Calculated properties

| compound | symmetry | system | method | result |
|---|---|---|---|---|
| Y₄PO₄Cl | #10 | - | DFT (PBE) | crystal density 4.735 g/cm3; avg. NN distance rNN 2.370 Å; unit-cell edge length a 6.614 Å; lattice parameter b 3.833 Å; lattice parameter c 6.724 Å; β (conventional cell) 90.74 degrees |
| InGa₃Al₂N₆ | #8 | under uniaxial strain of +1% in the [100] direction | DFT (PBEsol) | electron effective mass m* 0.19 mₑ |
| ordered Mg₀.₂Zn₀.₈O | #119 | under uniaxial strain of -2.25% in the [001] direction | rigid-ion Morse (force field) | mean atomic volume 12 Å3/atom |
| Ga7P4As3 | R3m | - | GFN1-xTB (tight binding) | Hill-averaged shear modulus GH 35.13 GPa; isotropic Young's modulus in the Voigt–Reuss–Hill (VRH) scheme 88.97 GPa; elastic stiffness c11 116.2 GPa; elastic stiffness c12 40.88 GPa; elastic stiffness c13 33.41 GPa; elastic stiffness c33 123.5 GPa |